DFT results

crystal & space group & theory & result \\
\hline
CaPt$_{2}$Al$_{2}$ & I4/mmm & r2SCAN & shear modulus 33.3 GPa; Young's modulus 90.7 GPa; Poisson ratio 0.36; density 8.59 g/cm³; hydrostatic bulk modulus 109 GPa; universal anisotropy index 0.23 \\
Fr$_{2}$BaAm$_{2}$O$_{7}$ & I4/mmm & r2SCAN & sizes of spin moments (with spin-orbit coupling, Am) 3.60 μB \\